Computed values

- Al3PAsSb [Cm]: MS2 average volume per atom 24.0 Å³/atom
- diamond (C): DFT-HSE06 calculated minimum direct band gap 6.972 eV; vs expt.: smallest direct gap = 7.35 eV (diamond)